Computed values

BiNpF (bismuth neptunium fluoride) (C2/m) / r²SCAN / mean atomic volume 25.2 A^3/atom
La2PdAuZn4 intermetallic (Amm2) / r²SCAN / Au 5d orbital occupancy per atom 9.6 / gold 5d band centre (filled states only, Fermi level at zero) -5.20 eV / Zn 3d orbital occupancy per atom 10 / zinc 3d band centre (filled states only, Fermi level at zero) -7.37 eV
Ti2PtIn (P4/mmm) / r²SCAN / E_form -0.61 eV per atom
Ti2CrNiRh2Al2 (P-4m2) / r²SCAN / average interband ε₂ between 800 and 2500 nm 27
PaSBr3 (C2/m) / r²SCAN+rVV10 / E_hull 39 meV per atom / cohesive energy per atom 4.46 eV per atom / ρ_calc 5.58 g/cm3 / SOC-corrected formation energy -1.594 eV per atom
PrIrP (praseodymium iridium phosphide) (I41md) / r²SCAN / Pr 5d projected DOS at the Fermi level (states/eV per Pr atom) 0.52 / Ir 5d projected DOS at the Fermi level (states/eV per Ir atom) 0.60 / P 3p projected DOS at the Fermi level (states/eV per P atom) 0.39
ScNi4Cu2 intermetallic (I4/mmm) / r²SCAN / interband ε2 at 0.5 eV 101 / interband ε2 at 0.75 eV 58 / interband ε2 at 1 eV 51 / interband ε2 at 1.25 eV 44 / interband ε2 at 1.5 eV 33 / interband ε2 at 2 eV 25
CoMnGaO4 (cobalt manganese gallium oxide) (P4122) / r²SCAN+U / E_hull 65 meV per atom / ρ_calc 5.71 g/cm3
Ca2LaCBi (P4/mmm) / r²SCAN+rVV10 / closest Ca–C contact distance 2.52 Å / closest La–C contact distance 2.55 Å / closest La–Bi contact distance 3.57 Å
ScPaTe4 (scandium protactinium telluride) (P2/m) / r²SCAN+rVV10 / E_hull 26 meV per atom / cohesive energy per atom 4.65 eV per atom / ρ_calc 6.36 g/cm3 / SOC-corrected formation energy -1.147 eV per atom
ordered Hf0.5Zr1.5Ge (Fmm2) / r²SCAN / E_form -0.78 eV per atom
Bi5O2S5 (C2/m) / r²SCAN / product of resistivity and electron mean free path along the least favourable axis 77.7 ×10⁻¹⁶ Ω m²
NaAtO3 (Pnma) / r²SCAN+SOC / SOC-induced valence-band spin splitting 0.00 meV / VB spin-splitting coefficient α 0.00 eV Å / energy separation of the spin-split conduction bands 0.00 meV / spin-splitting parameter α of the conduction band 0.00 eV Å
Ba6Pt2S (barium platinum sulfide) (R-3) / r²SCAN / closest Ba–Pt contact distance 3.14 Å / closest Ba–S contact distance 3.18 Å
NiVSe4 (nickel vanadium selenide) (Cm) / r²SCAN+rVV10 / mean Bader charge on nickel atoms 0.52 e / mean Bader charge on vanadium atoms 1.41 e / mean Bader charge on selenium atoms -0.48 e
Hf2Zr4Ga3C3 (hafnium zirconium gallium carbide) (C2/c) / r²SCAN / average Bader volume per Hf atom 13.8 Å3 / average Bader volume per Zr atom 14.0 Å3 / average Bader volume per Ga atom 24.7 Å3 / average Bader volume per C atom 14.4 Å3